First-principles data

- low-density a-InGaZnO4 (ρ = 5.24 g/cm³), O atom (bonded to 2 In and 2 Zn; 3.41 Å from the defect) at interstitial H (charge -1; as a hydroxyl; nearest metals Zn at 2.5 Å, In at 2.7 Å, In at 2.7 Å, Zn at 3.1 Å and In at 3.3 Å): r²SCAN (remark: such values missed their lab check; a learned potential made the glass; it may ionize in a larger cell; metals trap two of the electrons, and in HSE06 such forms are almost never as stable as charge +1; includes a lasting rearrangement of the glass) NQCC C_Q for ¹⁷O 1.53 MHz, η_Q 0.74
- clean TaC(100) surface with an adsorbed W_3 cluster, most favorable adsorption geometry found, cluster unreacted with the surface: GGA-PBEsol (remark: the same calculation in r2SCAN+rVV10 missed its lab check) energy per atom to break the cluster up completely into isolated adatoms on the surface 1.60 eV, energy cost of splitting off one atom as an isolated adatom 2.22 eV, per-atom energy with the bulk metal as zero 2.40 eV, per-atom atomization energy of the supported cluster, to free atoms and the bare surface 6.74 eV
- Al(Me-amd)(C2H5)2 adsorbed on Al-terminated θ-CuAl2(001), Me-amd: N,N'-dimethylacetamidinate: rev-vdW-DF2 minimum bond length from adsorbed-species nitrogen to surface aluminum 1.95 Å, minimum bond length from adsorbed-species carbon to surface aluminum 2.11 Å, longest intra-adsorbate Al-C bond length 2.51 Å, max. C-C bond length (adsorbate) 1.54 Å, Al–N bond length in the adsorbate 1.98 Å, longest intra-adsorbate C-N bond length 1.54 Å
- subsurface fluorine occupying an interstitial position in Si-terminated CoSi2(111), fluorine overlayer of 10.1 atoms/nm² (5 per cell), most loosely bound atom at its most stable interstitial site 2.58–5.16 Å deep, others left adsorbed: rev-vdW-DF2 vertical position of F above the clean surface's outermost atoms -3.37 Å, shortest F–Si distance 1.82 Å, shortest F–Co distance 1.97 Å, nearest-neighbor F–F distance between this atom and the rest of the layer 5.10 Å, Bader effective charge of F -0.95 e